formula & space group & method & remark & formation energy [eV per atom] \\
\hline
WSnS3Se & Pmm2, #25 & rVV10 & - & -0.36 \\
Mg2Rh3In & P4/mmm, #123 & DFT (LDA) & doubtful: it includes the strain energy of another functional's geometry & -0.46 \\
Ca2YAg & P4mm, #99 & DFT-r2SCAN & - & -0.12 \\
discandium carbide (Sc2C) & P-3m1, #164 & WC & doubtful: it includes the strain energy of another functional's geometry & -0.48 \\